At the RPBE//rev-vdW-DF2 level, a (221)-oriented surface of nickel disilicide in Fm-3m, no. 225 (outer planes as cut: Si2/Ni/Si2/Ni at depths of 0.0/0.5/0.9/1.4 Å) (remark: not checked against measurements) shows a surface energy (at mid-range chemical potentials) of 1.08 J/m². At the rev-vdW-DF2 level, the reaction TiSi(s) + SiH4(g) → TiSi2(s) + 2 H2(g) (remark: not checked against measurements) shows an electronic reaction energy of -0.32 eV, a reaction free energy with each gas at 1 bar (200 °C) of -0.86 eV, a reaction free energy with each gas at 1 bar (300 °C) of -0.96 eV and a reaction free energy with each gas at 1 bar (400 °C) of -1.06 eV. According to B2GP-PLYP-D3(BJ)//ωB97X-D3(BJ), the gas-phase dissociation Mo(NtBu)2Br2 → Mo(NtBu)Br2 + NtBu (remark: not checked against measurements; the double hybrid and the other functionals disagree) has a bond dissociation energy at 0 K of 5.18 eV. According to RPBE//r2SCAN+rVV10, the reaction Al(NMe2)* + F* + Ga(NMe2)3(g) → Al(NMe2)2* + GaF(NMe2)2(g) at a top Al atom (originally bonded to 5 F) on α-AlF3(01-12), five-coordinated site (surface unit cell of 1.92 nm²) (remark: not checked against measurements; a state may be metastable) has a reaction energy of the ligand's uptake of 0.74 eV. According to HISS, a P-on-O substitution in monoclinic hafnium dioxide in P2_1/c, no. 14 (3-coordinate O site, mean O–Hf bond length 2.08 Å, spin-only moments 0 μB (charge +7) and 1 μB (charge +6)) (remark: it has rearranged away from the named sites; one charge is never the lowest (negative U); an unsure charge correction; such values missed their lab check) has an emission width at 0 K (electron capture at charge +7) of 0.42 eV. At the r2SCAN-D4/SMD//B3LYP-D4 with no outer waters level, the aqueous conversion of [Ru(C4H4O5)(H2O)4]⁺ (octahedral, doublet, ligand bound by 1 alcohol O and 1 carboxyl O, protonated at carboxyl O) to [Ru(C4H5O5)(OH)(H2O)4]⁺ (octahedral, doublet, ligand bound by 1 carboxyl O, protonated at alcohol O and carboxyl O) (balanced by liquid water; ligand, in any protonation state: L-malate) (remark: not checked against measurements) shows a standard Gibbs energy change at 25 °C of 23.7 kJ/mol. According to r2SCAN, monoclinic (P21/c) HfO2 with Sr on 3.12% of the cation sites and compensating vacancies on 1.56% of the O sites (clamped to the polar phase's (001) plane at -1% biaxial strain, in its own lowest orientation, one quasi-random Hf31SrO63 cell) (remark: not checked against measurements) has an energy relative to the polar Pca21 film of -37.5 meV per formula unit. According to r2SCAN+rVV10, the reaction Ni* + Cl* + NH3(g) → Ni(NH2)* + HCl(g) at a top Ni atom (originally bonded to 5 Cl) on NiCl2(10-14) (1.44 nm² cell) (remark: not checked against measurements) has a reaction energy of the ligand's uptake of 0.73 eV. At the r2SCAN level, an O atom (bonded to 4 In; 2.93 Å from the defect) at an O vacancy holding two H (charge 0; as two H on metals; the missing O was bonded to 3 In; nearest metals In at 2.0 Å, In at 2.4 Å, In at 2.5 Å, In at 2.6 Å and In at 3.1 Å) in a-InGaZnO (In:Ga:Zn = 5:1:6) (remark: such values missed their lab check; a learned potential made the glass; includes a lasting rearrangement of the glass; the sign means little, as η is near 1) shows a quadrupole coupling C_Q of ¹⁷O of 1.77 MHz and a field-gradient asymmetry η of 0.93. At the rev-vdW-DF2//r2SCAN+rVV10 level, tricarbonyl(trimethylenemethane)ruthenium adsorbed on a full inhibitor layer of (dimethylamino)trimethylsilane (bound by SiMe3(NMe2) + H* → SiC3H9* + C2H7N; 0.7 per nm²) on methylated amorphous SiO2 as a model for SiOCH, with 2.8 Si–CH3 nm⁻² and 1.4 OH nm⁻² (1.45 nm² surface unit cell) (remark: not checked against measurements; one patch of a glass that a learned potential made; the slab may have a lower form) shows a molecular adsorption energy (negative if bound) of -0.48 eV. According to optB88-vdW//rev-vdW-DF2, Cu5Zn8 in I-43m (remark: not checked against measurements) has a formation energy of -0.10 eV per atom. In the lab, it shows a formation enthalpy of -158 kJ/mol (298 K). According to HSE06 on r2SCAN geometries, an O atom (bonded to 1 In, 1 Ga and 1 Zn; 3.78 Å from the defect) at an O vacancy (charge +2; the missing O was bonded to 1 In, 2 Ga and 1 Zn; nearest metals Ga at 2.1 Å, Ga at 2.2 Å, In at 2.7 Å, Ga at 3.0 Å and Zn at 3.1 Å) in a-InGaZnO (In:Ga:Zn = 2:1:1) (remark: such values missed their lab check; a learned potential made the glass; includes a lasting rearrangement of the glass) has a quadrupole coupling C_Q of ¹⁷O of 4.91 MHz. According to transition-state theory on PBE0-D3(BJ), the gas-phase reaction SiH2Cl2 + HF → SiHFCl2 + H2 (remark: not checked against measurements; the barrier from the reactants' complex may be much higher) has a log10 of the rate per molecule in s⁻¹ under 100 Pa of the co-reactant (200 °C) of -9.8, a log10 of the rate per molecule in s⁻¹ under 100 Pa of the co-reactant (300 °C) of -7.5 and a log10 of the rate per molecule in s⁻¹ under 100 Pa of the co-reactant (400 °C) of -5.8. At the ωB97M-V//ωB97X-D3(BJ) level, the gas-phase dissociative electron attachment e⁻ + ScCl3(OMe2) → ScCl2(OMe2)⁻ + Cl (remark: not checked against measurements; a ground state's spin is unsure; spin-contaminated) shows a thermochemical threshold energy at 0 K of 5.04 eV. At the HSE06 at r2SCAN's lattice level, interstitial H in C in Fd-3m (charge -1, D3d symmetry) shows a mean distance from H to 2 C neighbours (for the defect's H) of 1.165 Å. According to HSE06, polar orthorhombic ZrO2 with Si substituting for 6.25% of the cations (stress-free, one Zr30Si2O64 SQS, monodomain, 1 = long axis, 3 = polarization direction with fluorite as the nonpolar reference) (remark: not checked against measurements; the polar phase is strongly distorted) has a piezoelectric constant d33,f of a clamped film (along c) of -9.09 pm/V. At the scalar-relativistic LDA level, the boron–niobium neutral-atom pair in isolation (lowest-energy electronic solution found, vs. two non-interacting atoms) (remark: not checked against measurements) shows an interaction energy (0.9 Å apart) of 54.41 eV, an interaction energy (1 Å apart) of 31.54 eV, an interaction energy (1.1 Å apart) of 17.64 eV, an interaction energy (1.2 Å apart) of 9.084 eV, an interaction energy (1.3 Å apart) of 3.354 eV and an interaction energy (1.4 Å apart) of -0.142 eV. At the rev-vdW-DF2 level, the reaction Rh(C2H4)(Cp)* → Rh(Cp)* + C2H4* on Rh(111) (remark: this method puts whole depositions too far uphill) shows a reaction energy (each species adsorbed separately) of -0.08 eV. According to LAK on r2SCAN geometries, an O atom (bonded to 3 Ga; 3.16 Å from the defect) at an O vacancy holding one H (charge +1; as H on metal; the missing O was bonded to 3 Ga; nearest metals Ga at 1.8 Å, Ga at 1.8 Å, Ga at 2.6 Å, Ga at 3.1 Å and Ga at 3.4 Å) in Ga2O3 (amorphous) (remark: such values missed their lab check; a learned potential made the glass) has a quadrupole coupling C_Q of ¹⁷O of 6.43 MHz. According to LAK, BaAg2Ge2 in I4/mmm (r2SCAN structure) has a product ρλ of resistivity and mean free path (constant mean free path, along a) of 18.2 ×10⁻¹⁶ Ω m², a product ρλ of resistivity and mean free path (constant mean free path, along c) of 12.0 ×10⁻¹⁶ Ω m² and a product ρλ of resistivity and mean free path (constant mean free path, from the conductivity's mean over directions) of 15.5 ×10⁻¹⁶ Ω m². According to HSE06+rVV10 on r2SCAN+rVV10 geometries, isolated K atom on substrate-free 1H-MoSe2 single layer with a through-thickness Se divacancy, one Se atom missing from each face at the same lateral site (remark: the same calculation in r2SCAN+rVV10 missed its lab check) has a binding energy (at its deepest site, against the free atom, positive if bound) of 2.77 eV and an energy relative to an adatom on the pristine sheet (at its deepest site) of -1.19 eV. At the r2SCAN level, an extra Li atom in amorphous TiO2 (charge +1, mean over cells) (remark: not checked against measurements; a learned potential made the glass) shows a barrier to migrate 10 Å from its lowest site of 1.38 eV. At the rev-vdW-DF2 with HSE06 band edges level, a Cu interstitial in YAG (yttrium aluminum garnet) in Ia-3d, no. 230 (μ_i = μ_i(pure element) for every species) (remark: a lower state may be missing; not checked against measurements) shows a formation energy with Fermi level in mid gap of 3.91 eV and a most stable charge with Fermi level in mid gap of 1 e. At the r2SCAN ΔSCF on r2SCAN+rVV10 geometries level, a Si atom (bonded to N and 3 C) of intact adsorbed SiMe3(NMe2) on OH-terminated m-ZrO2(-111) (4.5 bridging OH nm⁻²) (adsorption density 0.75 nm⁻²) (remark: not checked against measurements; a bond of the surface opens) shows a core-level Si 2p3/2 binding-energy shift (relative to Si bonded to N and 3 C in gaseous SiMe3(NMe2)) of -0.23 eV, an initial-state part of the Si 2p3/2 shift (relative to Si bonded to N and 3 C in gaseous SiMe3(NMe2)) of 0.84 eV and a final-state (screening) part of the Si 2p3/2 shift (relative to Si bonded to N and 3 C in gaseous SiMe3(NMe2)) of -1.07 eV. At the harmonic transition-state theory on RPBE//rev-vdW-DF2 level, the reaction cyclo[CH2CH2CH2CH2CH]* → cyclo[CH2CH2CH2CHCH]* + H* on Ni/Si-terminated NiSi(010) (axes b < a < c) shows a log10 of the forward rate constant in s⁻¹ (200 °C) of 2.5, a log10 of the forward rate constant in s⁻¹ (300 °C) of 4.3, a log10 of the forward rate constant in s⁻¹ (400 °C) of 5.6 and a log10 of the backward rate constant in s⁻¹ (300 °C, per site at unit coverages) of 1.9. According to HSE06, substitutional O at the S site in a freestanding 2H-MoS2 monolayer under a tensile biaxial strain of 2% (remark: such sites, shapes and spins missed their lab check) has a net spin moment (charge 0) of 0.0 μB, a distance from the O atom to its nearest neighbour, Mo (charge 0) of 2.06 Å and a Bader charge of the O atom (charge 0) of -1.08 e. At the r2SCAN level, the Ru(0001)/NiAl(110) contact with hcp Ru below and CsCl-type NiAl above (layers bottom-up, 11:6 surface cells, max. strain 1.7%, close-packed directions parallel) (remark: this method missed its lab check; an idealized interface) shows a work of adhesion (between the lower Ru and the upper NiAl) of 4.10 J/m². According to CCSD(T) with measured sublimation enthalpies, the net reaction MoBr4 → Mo + 2 Br2 (solid Mo, gas-phase MoBr4 and Br2) has a reaction enthalpy at 298 K of 2.12 eV. According to r2SCAN on HSE06 geometries, an As-on-N substitution in β-trisilicon tetranitride in P6_3/m, no. 176 (charge -3, spin 1/2, on the N site with 3 Si at a mean 1.74 Å, about C1 symmetry, nucleus: As with 2 Si at 2.28 to 2.33 Å, part of the defect and with the most spin) (remark: this charge is never the stable one; the isotropic part lacks core polarization; in a test radical the isotropic part was over 25% off the all-electron value) has an isotropic ⁷⁵As hyperfine coupling a of -45.4 MHz and an axial ⁷⁵As hyperfine coupling b (A∥ = a + 2b) of 100 MHz. According to r2SCAN-D4//ωB97X-D3(BJ), the gas-phase dissociation GaMe2(AsH3) → GaMe2 + AsH3 (remark: not checked against measurements) has a bond dissociation energy at 0 K of 0.28 eV. At the DD-r2SCAN level, a complex of a Li-on-Zn substitution and a vacancy on the O sublattice in indium gallium zinc oxide in P2/m, no. 10 (ordered cation arrangement, at the O site with 3 In and 1 Zn nearest neighbours, mean distance 2.12 Å, net magnetization 0 μB in charge state +1 and 1 μB in charge state 0, metastable structure in charge state +1) (remark: one charge is never the lowest (negative U); such barriers missed their lab check, and real ones can be far lower) shows a classical capture barrier from the configuration-coordinate curves (hole capture at charge 0) of 1.52 eV. At the HSE06-D3(BJ)//r2SCAN+rVV10 level, the etch step (*Ge)(*GeH)(*Si)Si(OH) + H2O(g) + H2O(g) → (*GeH)(*Si)Si(OH)2 + *GeH + H2O(g) (H2O breaking the Si-Ge back bond, with a second H2O as the proton's relay) on hydrogen-passivated Si0.5Ge0.5(100)-2×1 surface with a single H bonded to every dimer atom (reactant geometry at Si: r(Si–O) = 1.66, r(Si–Si) = 2.36, r(Si–Ge) = 2.40 and 2.47 Å, scissile bond 2.40 Å, A_cell = 1.22 nm²) (remark: its k-points omit Γ, so the gap may be too wide; one random arrangement of the alloy) shows a theoretical gap of the thin slab with its surface states (before the step) of 2.02 eV, a highest occupied level of the slab (before the step, relative to vacuum) of -5.13 eV, a lowest unoccupied level of the slab (before the step, relative to vacuum) of -3.11 eV, a theoretical gap of the thin slab with its surface states (at the transition state) of 1.90 eV, a theoretical gap of the thin slab with its surface states (after the step, with any gaseous product gone) of 2.15 eV and a highest occupied level of the slab (after the step, with any gaseous product gone, relative to vacuum) of -5.20 eV.